Q: What does HSE give for Sc<sub>5</sub>C<sub>2</sub>Cl<sub>9</sub> (P-1)?
A: The calculated band gap E<sub>g</sub> is 2.27 eV.

Task: estimate the HSE result for PbIn2O5 (Cmcm).
Answer: calculated band gap E<sub>g</sub> 1.56 eV

Q: What does r2SCAN+U+rVV10 give for spinel CdFe<sub>2</sub>O<sub>4</sub> (Fd-3m)?
A: The calculated band gap E<sub>g</sub> is 2.40 eV.
Experimentally, it has a band gap of 2.3 eV (n-type electrode).

Task: estimate the HSE06 with spin-orbit coupling result for Ca5Bi3O (I4/mcm).
Answer: calculated band gap E<sub>g</sub> 0.00 eV

Task: estimate the HSE result for KAg2AsO4 (I-42m).
Answer: calculated band gap E<sub>g</sub> 1.79 eV

Q: What does G0W0 with spin-orbit coupling give for CdAlSbS (Pca2<sub>1</sub>)?
A: The calculated band gap E<sub>g</sub> is 2.04 eV.

Q: What does HSE give for O3-KCrS<sub>2</sub>?
A: The calculated band gap E<sub>g</sub> is 2.50 eV.

Task: estimate the HSE result for Cu<sub>3</sub>AlS<sub>4</sub> (P-43m).
Answer: calculated band gap E<sub>g</sub> 0.00 eV